Nb in Im-3m, dissolved Sb; RPBE on r2SCAN geometries (remark: the same calculation in r2SCAN missed its lab check on differences between solutes); equilibrium activation energy for diffusion by the vacancy mechanism, relative to its most stable site: 2.97 eV
Hf-doped layered hexagonal AlN with charge-compensating cation vacancies (Hf on 6.25%, vacancies on 2.08% of cation sites), layers held flat, epitaxially strained to the (0001) plane of the wurtzite phase at +3% biaxial strain, single Al44Hf3N48 SQS; r2SCAN+rVV10 (remark: not checked against measurements); a-axis length: 3.233 Å; c-axis lattice constant: 4.322 Å
bare Ru(0001), band of the up-and-down vibration of H bonded to three Ru (one mode per cell) at the reacting site after the step Me* → CH2* + H* (earlier: Me is adsorbed alone), 1.0 nm² cell; DFT-PBEsol (remark: not checked against measurements; the product may have lower forms); surface-normal component of the infrared intensity per cell: 0.1 km/mol
acid ionization [Mg(C2H6O7P2)(H2O)4](aq) ⇌ H⁺(aq) + [Mg(C2H5O7P2)(H2O)4]⁻(aq), ligand, in any protonation state: 1-hydroxyethane-1,1-diphosphonate; PBE0-D3(BJ)/SMD//B3LYP-D4 with 12 explicit outer waters (remark: the same calculation in ωB97M-V/SMD missed its lab check; the method's mean absolute error on like measurements is 2.2 log units); pKa (25 °C): 6.4
reaction MoH2(NH3)Cp2* → MoH2Cp2* + NH3* on Mo/N-terminated β-Mo2N(001); harmonic transition-state theory on rev-vdW-DF2 (remark: this method missed its lab check on barriers; an adsorbate's ring lies on the surface, and has nearly left its metal; the barrier may be far too high, as the path may not begin at the reactant's lowest pose); log₁₀ of the forward rate constant k_f (s⁻¹) at 200 °C: 0.3; log₁₀ of the forward rate constant k_f (s⁻¹) at 300 °C: 2.6; log₁₀ of the forward rate constant k_f (s⁻¹) at 400 °C: 4.2
hexagonal OsHfP in P-62m, no. 189; LAK (remark: not checked against measurements; the lattice has imaginary phonons at 295 K in one or more functionals); total Fermi surface area, summed over both spins: 18.7 Å⁻²; average Fermi velocity: 3.55 ×10⁵ m/s; Fermi-level DOS per atom: 0.639 states/(eV atom)
Si-H bond oxidation by H2O2 in aqueous solution (Si cluster model SiH(SiH3)2-H), explicit solvation by 2 extra waters, 1 molar etchant, oxidation in more than one elementary step; ωB97M-V/C-PCM//B3LYP-D4 (remark: this method missed its lab check); G(reactant complex) − G(separated reactants) at 25 °C: 36.6 kJ mol⁻¹; Gibbs free energy of the first transition state (Si-O bond formation) relative to the separated reactants at 25 °C: 127.0 kJ mol⁻¹; ΔG(INT) vs. separated reactants (adduct, 25 °C): 122.7 kJ mol⁻¹; G(TS2) − G(separated reactants) at 25 °C (TS2: H–O formation, Si–H and O–O cleavage): 145.2 kJ mol⁻¹; G(product complex) − G(separated reactants) at 25 °C: -388.4 kJ mol⁻¹
fluorinated monoclinic HfO2(001) surface with 7.6 bridging F atoms per nm², Si atom (bonded to 2 N and 2 C) of intact adsorbed SiMe2(NMe2)2, surface coverage 0.95 nm⁻²; HSE06 ΔSCF on r2SCAN+rVV10 geometries (remark: its lab check passed, but had no case like this; one of several forms of this termination; the surface is metastable, as it has a lower form); BE(Si 2p3/2) relative to E_vac of the surface prior to adsorption (single-line experimental calibration): 106.73 eV